Simulation summary

Crystal	Symmetry	System	Functional	Remark	Result	observed
LaMn2Ni3	P6/mmm	-	r²SCAN	-	bulk modulus K 109 GPa	-
Sr3Cu4As4	P-3m1	-	r²SCAN, with independent particles	-	extinction coefficient κ of the film at a wavelength of 248 nm 1.76; refractive index n of the film at 248 nm 2.02	-
AuGa	Pnma	-	the bands' velocities (r²SCAN, with PBEsol's spin-orbit correction)	-	r2SCAN plasma frequency 6.11 eV	-
Fe2WO6	Pbcn	-	r²SCAN+U	-	calculated E_gap 2.64 eV	-
RaSi2O5	C2/c	-	r²SCAN	or more	hole effective mass in the heaviest direction 50 m0	-
Sr3Cu4Ge4	Immm	(0 1 3) face	r²SCAN	-	WF 2.99 eV	-
Sr4Nb2O9	P6_3/m	-	HSE	-	static ε_r 19.0	-
In4Se3	Pnnm	-	r²SCANh	-	ΔH_f -0.59 eV/atom	-
Y3GaS2	C2/m	(131) surface	r²SCAN	-	surface formation energy 0.76 J m⁻²	-
Mg2Ge2Sb3P	C2	temperature: 300, mass of: Sb, mass: 74.9	Boltzmann equation in r²SCAN, with Sb's mass set to 74.9	-	average lattice thermal conductivity at room temperature (BTE, r2SCAN) with the atomic mass of one element changed 8.81 W m-1 K-1; largest principal value of the r2SCAN BTE lattice thermal conductivity tensor at room temperature with the mass of one element artificially altered 9.28 W m-1 K-1; smallest principal component of the lattice thermal conductivity tensor at room temperature from the Boltzmann transport equation with r²SCAN and a modified mass for one element 8.20 W m-1 K-1; r2SCAN-BTE phonon thermal conductivity anisotropy factor (highest/lowest direction) at room temperature after changing the atomic mass of one element 1.13; isotopically pure average lattice thermal conductivity at room temperature (r2SCAN, BTE, one element's mass changed) 8.97 W m-1 K-1; average frequency-normalised phonon broadening at room temperature from Boltzmann transport in r2SCAN with a modified mass for one element 1.11 %	-
Ho10Pb4C3	I4/mmm	-	r²SCAN	-	volume 24.2 A^3/atom	-
MgCdZn2Se4	I-42m	-	HSE	-	ΔH_f -0.97 eV/atom	-
ordered Mg0.5Zn0.5Se	Pmn2_1	-	strained cells' levels (r²SCAN, without spin-orbit coupling)	-	deformation potential constant E_1 for electrons 4.5 eV	-
InAlS3	P6_1	-	r²SCAN+rVV10	-	DOS effective mass of electrons m_de 1.17 m0; DOS effective mass m_d* for holes 8.03 m0; minimum CB to CB+1 separation ΔE_min around the CBM 0.14 eV; effective electron mass m_n* in the direction of lowest mass 0.75 m0; electron effective mass in the heaviest direction 0.79 m0; energy separation between the CBM and the opposite-spin conduction band edge 0.00 eV	-
Zr2BBr2	R-3m	-	r²SCAN+rVV10	-	calculated density 5.56 g/cm^3; decomposition energy (negative if stable) -63 meV atom⁻¹; cohesive energy 5.57 eV/atom; electronic density of states at the Fermi level N(E_F) 0.24 per eV per atom	-
CuHgInTe3	Cm	-	Boltzmann equation in r²SCAN	without scattering by electrons	ratio of largest to smallest principal lattice thermal conductivity at room temperature from the phonon Boltzmann equation at the r²SCAN level 1.41; lowest directional κ_L at room temperature (r2SCAN, phonon BTE) 1.38 W m-1 K-1; mean phonon thermal conductivity at room temperature calculated with the r2SCAN functional 1.66 W m-1 K-1	-
Ca2Al3Ge	R-3m	-	r²SCAN, for the best-conducting or the mean polarisation	above a zero of ε1 at 1.14 eV that is too damped to count	lowest plasmon energy for the most conductive or the average polarisation 13.80 eV	-
Zr2SeS2	C2/m	-	r²SCAN	-	bulk modulus K 79 GPa	-
Rb5CuO2S	P4/mmm	-	r²SCAN+rVV10	-	volume 29.8 A^3/atom	-
Ca3Pd4Ge4	Immm	-	r²SCAN	-	elastic shear modulus 30 GPa; Young's modulus E 82 GPa	-
Lu2WO6	P2/c	-	Boltzmann equation in r²SCAN	-	coherence fraction κ_C/(κ_P + κ_C) at room temperature from r2SCAN BTE calculations 9.65 %; ratio of largest to smallest principal lattice thermal conductivity at room temperature from the phonon Boltzmann equation at the r²SCAN level 1.30; lowest directional κ_L at room temperature (r2SCAN, phonon BTE) 4.38 W m-1 K-1; mean relative phonon linewidth at room temperature (r2SCAN) 2.0 %; mean phonon thermal conductivity at room temperature calculated with the r2SCAN functional 5.1 W m-1 K-1	-
Mg2GaSbN4	Pmn2_1	-	r²SCAN+rVV10	-	maximum acousto-optic figure of merit M_2 for longitudinal waves 4.59 10⁻¹⁵ s³/kg; maximum n⁷p²/(ρv) for Brillouin scattering 150.9 10⁻⁹ m² s/kg; orientation-averaged dn/dp -4.73 10⁻³ per GPa; max. stress optical coefficient (SOC) 4.40 per TPa	-
wurtzite CdO	-	(21-30) face	r²SCAN	-	surface formation energy 0.95 J m⁻²	CdO (Fm-3m): mean surface energy = 0.5 J/m² (rough surface enthalpy from heat of dissolution of powder, heat of solution calorimetry)
Sr2Pt4In3	Cmce	-	r²SCAN	-	bulk modulus K 99 GPa	-
Hf2Ga	I4/mcm	-	r²SCAN, for the best-conducting or the mean polarisation	above a zero of ε1 at 2.07 eV that is too damped to count	lowest plasmon energy for the most conductive or the average polarisation 16.97 eV	-
SrMn2P2	I4/mmm	temperature: 300, mass of: Sr, mass: 137.3	Boltzmann equation in r²SCAN, with Sr's mass set to 137.3	-	average frequency-normalised phonon broadening at room temperature from Boltzmann transport in r2SCAN with a modified mass for one element 1.23 %; wave-like tunneling fraction of the lattice thermal conductivity at room temperature from the Boltzmann transport equation in r2SCAN with the mass of one element altered 1.61 %; four-phonon scattering fraction for heat-carrying modes at room temperature from the Boltzmann transport equation with r2SCAN and an altered atomic mass for one element 14.0 %; phonon mean free path at 50% cumulative lattice thermal conductivity at room temperature (BTE, r2SCAN, one element's mass changed) 11.7 nm	-
2H-SnS2	P-3m1	-	r²SCAN+rVV10	-	calculated density 4.39 g/cm^3; decomposition energy (negative if stable) -86 meV atom⁻¹; cohesive energy 3.73 eV/atom	density = 4.5 g/cm³ (hexagonal), cohesive energy = 3.49 eV per atom (heats of formation)
Ba5Bi2O2	P4/mmm	-	r²SCAN	-	volume 34.5 A^3/atom	-
YInSe3	R3m	-	ensemble Monte Carlo (on r²SCAN's valleys corrected by HSE06)	-	average electron velocity over the first 50 nm at 100 kV/cm 1.86 10⁷ cm/s; electron drift velocity v_d at E = 100 kV/cm 0.93 10⁷ cm/s	-
Hg2Ge2AsP3	C2	-	HSE06+D3	-	volume 22.1 A^3/atom	-
Sr2CrNbO6	P6_3/mmc	-	r²SCAN+U	-	largest atom-resolved magnetic moment 2.31 μB; saturation magnetisation μ_0M_s 0.00 T; FM stabilisation energy against the most favourable competing order -85 meV per magnetic atom	-
Pa3Sb	Pm-3m	-	r²SCAN	-	volume 24.2 A^3/atom	-